Computed values

formula  symmetry  case  functional  result
germanium monoselenide  -  2D sheet  HSE06@PBE  calculated lowest direct band-gap energy E_dir 1.222 eV
ordered GaP0.8As0.2  R3m  +0.8% uniaxial strain along [1-100]  PBEsol  hole effective mass (harmonic mean over directions) 0.191 m_0; energy relative to the unstrained structure 0.541 meV atom⁻¹; σ (uniaxial, tension positive) 1.054 GPa